DFT results

transition-state theory on r²SCAN+rVV10 run on dried amorphous SiO2, with strained, exposed Si and 1.4 free OH per nm², reaction O-H* + WF6 → O-WF5* + HF (first ligand exchange), 1.45 nm² cell (remark: this method missed its lab check on barriers; may bind too strongly, as part of the slab is held; one patch of a glass that a learned potential made) finished: log10(k_f/s⁻¹) at 100 °C starting from the adsorbed pre-reaction complex = 2.5, log10(k_f/s⁻¹) at 200 °C starting from the adsorbed pre-reaction complex = 4.4, log10(k_f/s⁻¹) at 300 °C starting from the adsorbed pre-reaction complex = 5.7, log10(k_f/s⁻¹) at 400 °C starting from the adsorbed pre-reaction complex = 6.6